Computed values

| Formula | Space group | Theory | Remark | Result | experiment |
|---|---|---|---|---|---|
| GeNiZr$_{4}$ | I422, no. 97 | DFT-r2SCAN | metallic, and in good metals electrons carry most of the heat | electronic thermal conductivity by Wiedemann Franz at 300 K 7.4 W/(m K); bulk over shear modulus 3.56; longitudinal sound speed 4.84 km/s; transverse sound speed 2.19 km/s; mean sound speed 2.47 km/s; Debye temperature 274 K; minimum lattice thermal conductivity 0.71 W/(m K) | - |
| Au$_{2}$MgPd | P4/mmm, no. 123 | DFT-r2SCAN | metallic, and in good metals electrons carry most of the heat | electronic thermal conductivity by Wiedemann Franz at 300 K 150 W/(m K); bulk over shear modulus 2.72; longitudinal sound speed 3.91 km/s; transverse sound speed 1.94 km/s; mean sound speed 2.18 km/s; Debye temperature 256 K; minimum lattice thermal conductivity 0.67 W/(m K) | - |
| BaIn3Al | I4mm | DFT-r2SCAN | metallic, and in good metals electrons carry most of the heat | electronic thermal conductivity by Wiedemann Franz at 300 K 35 W/(m K); bulk over shear modulus 1.79; longitudinal sound speed 3.59 km/s; transverse sound speed 2.03 km/s; mean sound speed 2.26 km/s; Debye temperature 221 K; minimum lattice thermal conductivity 0.46 W/(m K) | - |
| HfTi2C | Cmmm | DFT-r2SCAN | metallic, and in good metals electrons carry most of the heat | electronic thermal conductivity by Wiedemann Franz at 300 K (PBEsol) 25 W/(m K); bulk over shear modulus 1.83; longitudinal sound speed 5.63 km/s; transverse sound speed 3.17 km/s; mean sound speed 3.52 km/s; Debye temperature 420 K; minimum lattice thermal conductivity 1.1 W/(m K) | - |
| Al$_{3}$Ti$_{2}$ | Fdd2, no. 43 | DFT-r2SCAN | metallic, and in good metals electrons carry most of the heat | electronic thermal conductivity by Wiedemann Franz at 300 K 25 W/(m K); bulk over shear modulus 1.46; longitudinal sound speed 7.84 km/s; transverse sound speed 4.69 km/s; mean sound speed 5.19 km/s; Debye temperature 614 K; minimum lattice thermal conductivity 1.5 W/(m K) | - |
| GdSn$_{2}$ | Cmcm, no. 63 | DFT-r2SCAN | metallic, and in good metals electrons carry most of the heat | electronic thermal conductivity by Wiedemann Franz at 300 K (PBEsol) 26 W/(m K); bulk over shear modulus 1.51; longitudinal sound speed 3.75 km/s; transverse sound speed 2.22 km/s; mean sound speed 2.46 km/s; Debye temperature 245 K; minimum lattice thermal conductivity 0.51 W/(m K) | - |
| IrMgRuSn | F$\bar{4}$3m, no. 216 | DFT-r2SCAN | metallic, and in good metals electrons carry most of the heat | electronic thermal conductivity by Wiedemann Franz at 300 K 210 W/(m K); bulk over shear modulus 1.79; longitudinal sound speed 5.31 km/s; transverse sound speed 3.00 km/s; mean sound speed 3.34 km/s; Debye temperature 398 K; minimum lattice thermal conductivity 1.0 W/(m K) | - |
| Ge$_{3}$Li$_{2}$Sm$_{2}$ | Cmcm, no. 63 | DFT-r2SCAN | metallic, and in good metals electrons carry most of the heat | electronic thermal conductivity by Wiedemann Franz at 300 K 11 W/(m K); bulk over shear modulus 1.30; longitudinal sound speed 4.68 km/s; transverse sound speed 2.89 km/s; mean sound speed 3.18 km/s; Debye temperature 350 K; minimum lattice thermal conductivity 0.79 W/(m K) | - |
| AlNi$_{2}$Ti | Fm$\bar{3}$m, no. 225 | DFT-r2SCAN | metallic, and in good metals electrons carry most of the heat | electronic thermal conductivity by Wiedemann Franz at 300 K 17 W/(m K); bulk over shear modulus 2.54; longitudinal sound speed 6.58 km/s; transverse sound speed 3.34 km/s; mean sound speed 3.75 km/s; Debye temperature 481 K; minimum lattice thermal conductivity 1.4 W/(m K) | Debye temperature = 411 K (Heusler) |
| Ag$_{2}$CaGe$_{2}$ | I4/mmm, no. 139 | DFT-r2SCAN | metallic, and in good metals electrons carry most of the heat | electronic thermal conductivity by Wiedemann Franz at 300 K 63 W/(m K); bulk over shear modulus 2.27; longitudinal sound speed 4.24 km/s; transverse sound speed 2.23 km/s; mean sound speed 2.50 km/s; Debye temperature 272 K; minimum lattice thermal conductivity 0.65 W/(m K) | - |
| CNb$_{2}$STe | P3m1, no. 156 | r2SCAN+rVV10 | metallic, and in good metals electrons carry most of the heat | electronic thermal conductivity by Wiedemann Franz at 300 K (r2SCAN) 5.2 W/(m K); bulk over shear modulus 1.47; longitudinal sound speed 4.57 km/s; transverse sound speed 2.73 km/s; mean sound speed 3.02 km/s; Debye temperature 345 K; minimum lattice thermal conductivity 0.82 W/(m K) | - |
| CaCu$_{2}$Ge$_{2}$ | I4/mmm, no. 139 | DFT-r2SCAN | metallic, and in good metals electrons carry most of the heat | electronic thermal conductivity by Wiedemann Franz at 300 K 74 W/(m K); bulk over shear modulus 1.93; longitudinal sound speed 4.97 km/s; transverse sound speed 2.75 km/s; mean sound speed 3.07 km/s; Debye temperature 354 K; minimum lattice thermal conductivity 0.87 W/(m K) | - |
| NiRuSc$_{2}$ | P4/mmm, no. 123 | DFT-r2SCAN | metallic, and in good metals electrons carry most of the heat | electronic thermal conductivity by Wiedemann Franz at 300 K 110 W/(m K); bulk over shear modulus 2.05; longitudinal sound speed 5.80 km/s; transverse sound speed 3.15 km/s; mean sound speed 3.52 km/s; Debye temperature 416 K; minimum lattice thermal conductivity 1.1 W/(m K) | - |
| CsCl-type InY | - | DFT-r2SCAN | metallic, and in good metals electrons carry most of the heat | electronic thermal conductivity by Wiedemann Franz at 300 K 26 W/(m K); bulk over shear modulus 2.64; longitudinal sound speed 3.80 km/s; transverse sound speed 1.91 km/s; mean sound speed 2.14 km/s; Debye temperature 214 K; minimum lattice thermal conductivity 0.48 W/(m K) | - |
| GaZnZr$_{4}$ | I422, no. 97 | DFT-r2SCAN | metallic, and in good metals electrons carry most of the heat | electronic thermal conductivity by Wiedemann Franz at 300 K 13 W/(m K); bulk over shear modulus 2.15; longitudinal sound speed 5.03 km/s; transverse sound speed 2.70 km/s; mean sound speed 3.01 km/s; Debye temperature 330 K; minimum lattice thermal conductivity 0.78 W/(m K) | - |
| B$_{3}$CNb$_{3}$ | Cmcm, no. 63 | DFT-r2SCAN | metallic, and in good metals electrons carry most of the heat | electronic thermal conductivity by Wiedemann Franz at 300 K 25 W/(m K); bulk over shear modulus 1.42; longitudinal sound speed 8.72 km/s; transverse sound speed 5.26 km/s; mean sound speed 5.81 km/s; Debye temperature 791 K; minimum lattice thermal conductivity 2.2 W/(m K) | - |